1. bare Mo(110) surface, one impact of a neutral 35 eV Ar atom, perpendicular incidence, impact site 0.1 Å from the centre of the largest hollow among the top atoms, path missing one top Mo by 1.56 Å and another top Mo by 1.72 Å, slab temperature 0 K: r2SCAN molecular dynamics (remark: one trajectory, not a mean) kinetic energy of the atoms remaining in or on the target in the last MD frame (432 fs) 7.66 eV, change in potential energy ΔU at the end of the trajectory, t = 432 fs 13.00 eV, E_diss (damping into the surrounding solid, end of the 432 fs run) 10.32 eV
2. clean TiN(100), one impact of a neutral 25 eV Xe atom, incident along the normal, aimed at a point 0.1 Å from the highest Ti atom, on a line that passes 0.10 Å from Ti 0.2 Å below the top and 0.10 Å from N 2.2 Å below the top, slab at 0 K: r2SCAN molecular dynamics (remark: one trajectory, not a mean) kinetic energy of the atoms remaining in or on the target in the last MD frame (304 fs) 4.46 eV, change in potential energy ΔU at the end of the trajectory, t = 304 fs 5.42 eV, E_diss (damping into the surrounding solid, end of the 304 fs run) 8.00 eV
3. monolayer of WSe2, one impact of a neutral 25 eV Kr atom, incident along the normal, on a line that passes 0.51 Å from Se at the top and 1.48 Å from W 1.7 Å below the top, slab at 0 K: r2SCAN molecular dynamics (remark: one trajectory, not a mean) kinetic energy of the atoms remaining in or on the target in the last MD frame (509 fs) 5.68 eV, change in potential energy ΔU at the end of the trajectory, t = 509 fs 13.68 eV, E_diss (damping into the surrounding solid, end of the 509 fs run) 2.92 eV
4. bare Ru(0001) surface, one impact of a neutral 35 eV Ar atom, perpendicular incidence, impact site 0.1 Å from the centre of the largest hollow among the top atoms, path missing one top Ru by 1.46 Å and another top Ru by 1.58 Å, slab temperature 0 K: r2SCAN molecular dynamics (remark: one trajectory, not a mean) kinetic energy of the atoms remaining in or on the target in the last MD frame (620 fs) 4.99 eV, change in potential energy ΔU at the end of the trajectory, t = 620 fs 8.46 eV, E_diss (damping into the surrounding solid, end of the 620 fs run) 19.21 eV
5. two-dimensional MoS2 monolayer, one impact of a neutral 25 eV Ne atom, θ = 0°, trajectory passing 1.44 Å from one outermost S and 1.89 Å from a second outermost S, substrate at 0 K: r2SCAN molecular dynamics (remark: one trajectory, not a mean) kinetic energy of the atoms remaining in or on the target in the last MD frame (433 fs) 10.15 eV, change in potential energy ΔU at the end of the trajectory, t = 433 fs 9.73 eV, E_diss (damping into the surrounding solid, end of the 433 fs run) 2.09 eV
6. a-SiO2 with an areal Si-CH3 density of 4.1 per nm², one impact of a neutral 25 eV Ar atom, along the surface normal, aimed 0.1 Å off the midpoint of the widest opening between the top atoms, line of flight 1.83 Å from O 1.7 Å down and 1.53 Å from O 2.5 Å down from the top, substrate at 0 K: r2SCAN molecular dynamics (remark: the total energy wasn't well conserved; one trajectory, not a mean; a learned potential made the glass) kinetic energy of the atoms remaining in or on the target in the last MD frame (661 fs) 4.33 eV, change in potential energy ΔU at the end of the trajectory, t = 661 fs 3.41 eV, E_diss (damping into the surrounding solid, end of the 661 fs run) 17.37 eV
7. chlorinated m-HfO2(-111) with 2.3 on-top Cl and 6.9 bridge-site Cl per nm², one impact of a neutral 15 eV Ar atom, incident along the normal, aimed at a point 0.1 Å from the highest Hf atom, on a line that passes 0.10 Å from Hf at the top and 1.27 Å from O 1.5 Å below the top, slab at 0 K: r2SCAN molecular dynamics (remark: one trajectory, not a mean) kinetic energy of the atoms remaining in or on the target in the last MD frame (233 fs) 3.04 eV, change in potential energy ΔU at the end of the trajectory, t = 233 fs 6.27 eV, E_diss (damping into the surrounding solid, end of the 233 fs run) 0.83 eV